Computed values

Task: estimate the HSE06 result for interstitial H near the interface of Si4O5N2 on Si(001) (1.3 Å into the Si from interface 1, bonded to 1 N at charge +1, bonded to 1 Si at charge -1) (remark: one site in one model; shallow levels aren't counted; its depth differs with its charge).
Answer: thermodynamically stable charge state with the Fermi level at the Si valence band maximum 1 e and equilibrium charge state at E_F = E_C in Si -1 e

Q: What does HSE06 give for F at an O vacancy near the interface of a HfO2/SiO2 stack on Si(001) (0.1 Å into the amorphous SiO2 from interface 1, the upper (001) face of Si against SiO2) (remark: one site in one model; shallow levels aren't counted)?
A: The thermodynamically stable charge state with the Fermi level at the Si valence band maximum is 1 e and the equilibrium charge state at E_F = E_C in Si is -1 e.

Q: What does r2SCAN give for an N vacancy with added 2 H near the interface of Si3N4 on Si(001) (0.3 Å into the amorphous Si3N4 from interface 1) (remark: one site in one model; shallow levels aren't counted)?
A: The thermodynamically stable charge state with the Fermi level at the Si valence band maximum is 1 e and the equilibrium charge state at E_F = E_C in Si is -1 e.